Within CCSD(T)//PBE0-D3(BJ), the gas-phase reaction Al(iBu)3 + NH3 → Al(iBu)2(NH2) + isobutane (remark: not checked against measurements) is found to have a ΔH(298 K) of reaction of -104.6 kJ mol⁻¹. Within r2SCAN ΔSCF, a complex of a fluorine interstitial defect and a monovacancy in diamond-cubic germanium (at the measured lattice, charge +1, atom: F with 1 Ge at 1.84 Å, part of the defect) (remark: such values missed their lab check, which had only other elements; one k-point can split like atoms by about 0.3 eV; less sure, as charge may have moved towards the hole) is found to have a F 1s binding energy minus that of interstitial fluorine in charge state -1 of 2.23 eV and a final-state screening term in ΔEB(F 1s) relative to F_i(q = -1) of 0.20 eV. Within r2SCAN meta-GGA, an O atom (neighbours Ga at 1.81 Å (which has 4 O), Ga at 1.87 Å (4 O), Zn at 1.95 Å (4 O)) in amorphous 4:1:1 indium-gallium-zinc oxide (defect-free, quenched sample 2) (remark: not checked against measurements; a learned potential made the glass) is found to have an initial-state O 1s core-level binding energy shift relative to the O average in the defect-free film of 0.33 eV. Within DFT-LDA, Pb-doped Sr2TiO4 (Ruddlesden-Popper phase, 1 Sr replaced per 4 formula units) (stress-free, space group Cm, the ideal Ruddlesden-Popper cell's axes a ≤ b) (remark: the same calculation in PBEsol on the r2SCAN+rVV10 structure missed its lab check) is found to have an optical dielectric constant along the a axis of 5.58, a high-frequency dielectric constant along b of 5.55 and an ε∞ along c of 5.14. Within r2SCAN meta-GGA, a fluorine interstitial defect in platinum (Pt) (Fm-3m) (most stable site, F next to 4 Pt) (remark: run without spin, though r2SCAN would give the crystal moments) is found to have a minimum F-Pt distance of 2.09 Å and a F offset from the nearest ideal Pt position of 1.71 Å. polar orthorhombic ZrO2 with Ce substituting for 6.25% of the cations ((111) film at +3% biaxial strain, one quasi-random Zr30Ce2O64 cell, single domain, axis 1 the long one and 3 along the polarization as counted from fluorite) was studied in r2SCAN meta-GGA (remark: not checked against measurements; the polar phase is strongly distorted), where its piezoelectric tensor element e33 equals -2.81 C/m², its piezoelectric tensor element e31 equals -4.94 C/m², its piezoelectric tensor element e32 equals -3.88 C/m², its piezoelectric tensor element e15 equals -0.36 C/m² and its piezoelectric tensor element e24 equals 1.05 C/m². the gas-phase electron-impact dissociative ionization e + AlH(OH2) → AlH⁺ + H2O + 2e was studied in r2SCAN-D4//ωB97X-D3(BJ) (remark: not checked against measurements; a structure keeps a stray imaginary mode), where its thermochemical threshold at 0 K equals 8.45 eV. the reaction Mo((CH3)3CN)2(N(CH3)2)2* → Mo(CH3C(CH2)(CH3)N)((CH3)3CN)(N(CH3)2)2* + H* on Si-terminated hexagonal MoSi2(10-11) was studied in harmonic transition-state theory on RPBE//rev-vdW-DF2 (remark: a lower path, on which other bonds change too, may exist; the reactant is unbound in this method, so this means little), where its decadic logarithm of the forward rate coefficient in s⁻¹ at 200 °C equals -8.0, its decadic logarithm of the forward rate coefficient in s⁻¹ at 300 °C equals -4.4 and its decadic logarithm of the forward rate coefficient in s⁻¹ at 400 °C equals -1.8. Within r2SCAN meta-GGA, orthorhombic (oIII, Pca2_1) HfO2 with 3.12% of its oxygen sites left vacant without charge compensation ((001) film at -2% biaxial strain, Hf32O62 cell) (remark: not checked against measurements) is found to have a lattice constant a of 5.140 Å, a lattice constant b of 4.927 Å and a c of 5.109 Å. Within transition-state theory on optB88-vdW//r2SCAN+rVV10, the reaction [C6H4N3]* + Ru(EtCp)2 → EtCp* + [C6H4N3]Ru(EtCp)* (Ru(EtCp)2 = bis(ethylcyclopentadienyl)ruthenium) at a full inhibitor layer of benzotriazole (bound by benzotriazole → C6H4N3* + ½ H2; 5.0 per nm²) on bare TiN(100) (1.78 nm² cell, gas at 10 Pa) (remark: not checked against measurements; a surface atom is drawn up, over an unknown barrier; from a constrained structure, not a true saddle; its electronic state is in doubt; with estimated vibrations) is found to have a lg(k/s⁻¹) for the reaction starting from the adsorbed state, 250 °C of -108.0. An O atom (bonded to 4 In; 2.68 Å from the defect) at an O vacancy holding one H (charge +1; as H on metal; the missing O was bonded to 1 In and 3 Zn; nearest metals Zn at 2.0 Å, Zn at 2.1 Å, Zn at 2.4 Å, In at 2.5 Å and In at 3.0 Å) in amorphous 3:1:1 indium-gallium-zinc oxide was studied in r2SCAN meta-GGA (remark: such values missed their lab check; a learned potential made the glass), where its NQCC C_Q for ¹⁷O equals -2.30 MHz and its EFG tensor asymmetry equals 0.35. Within DD-r2SCAN, nickel replacing indium in cubic indium oxide (on the In site with 6 O neighbours at a mean 2.18 Å, net spin 1 μB at charge 0 and 2 μB at charge -1) (remark: such values missed their lab check) is found to have an emission linewidth at 0 K for electron capture by the 0 charge state of 0.58 eV.